We ran PET-OMat-S (machine-learned potential) on CeRhNiSnSb (space group #129) and found that its lowest zone-center optical phonon frequency (negative if imaginary) is 55.21 cm⁻¹.

When Ta5TiGa2C2 (space group Amm2) is calculated with MACE-MPA-0 (machine-learned potential), the lowest zone-center optical phonon frequency (negative if imaginary) is 75.37 cm⁻¹.

We ran EAM (force field) on TiCu2Al (space group #123) (remark: doubtful: it relaxed to a cell whose proportions differ from the given one's by over 8%) and found that its lowest zone-center optical phonon frequency (negative if imaginary) is 115.5 cm⁻¹.

We ran PET-MAD-S 1.6 (machine-learned potential) on ordered Ba0.5Sr0.5PbTe2 (space group #10) and found that its lowest zone-center optical phonon frequency (negative if imaginary) is 34.25 cm⁻¹.

We ran HSE06 hybrid DFT on V4Si2CN (space group #164) and found that its lowest zone-center optical phonon frequency (negative if imaginary) is 143.1 cm⁻¹.

When Pb4CdS5 (space group #139) is calculated with MACE-MPA-0 (machine-learned potential), the lowest zone-center optical phonon frequency (negative if imaginary) is -74.52 cm⁻¹.

We ran GGA-PBEsol on AgF2H (space group #166) (+2% biaxial strain in the (0001) plane) and found that its lowest zone-center optical phonon frequency (negative if imaginary) is 107.2 cm⁻¹, its mean electronic dielectric constant ε_∞ is 2.454 and its long-wavelength refractive index n_∞ averaged over polarisation directions is 1.567.

We ran GGA-PBEsol on FeIr4Al3 (space group P4/mmm) and found that its lowest zone-center optical phonon frequency (negative if imaginary) is 109.9 cm⁻¹.

We ran GGA-PBEsol on MgHgZnS3 (space group P3m1) and found that its lowest zone-center optical phonon frequency (negative if imaginary) is 19.33 cm⁻¹.

We ran MACE-MPA-0 (machine-learned potential) on USb2 (space group #62) and found that its lowest zone-center optical phonon frequency (negative if imaginary) is 43.26 cm⁻¹.

When C15 HfW2 (space group #227) is calculated with GGA-PBEsol, the lowest zone-center optical phonon frequency (negative if imaginary) is 131.6 cm⁻¹.

We ran MACE-MPA-0 (machine-learned potential) on SrLaRu2Ge2 (space group #99) and found that its lowest zone-center optical phonon frequency (negative if imaginary) is 84.59 cm⁻¹.

When Ta3FePt (space group #67) is calculated with EAM (force field), the lowest zone-center optical phonon frequency (negative if imaginary) is 23.35 cm⁻¹.

When SiO2 (space group P21/c) (-1.5% biaxial strain in the (100) plane) is calculated with r2SCAN meta-GGA, the lowest zone-center optical phonon frequency (negative if imaginary) is 26.89 cm⁻¹.

We ran GGA-PBEsol on La2RhAl4Ge2 (space group #139) and found that its lowest zone-center optical phonon frequency (negative if imaginary) is 75.86 cm⁻¹.

We ran PET-MAD-S 1.6 (machine-learned potential) on FrK2Au3Sb2 (space group #166) and found that its lowest zone-center optical phonon frequency (negative if imaginary) is 33.54 cm⁻¹.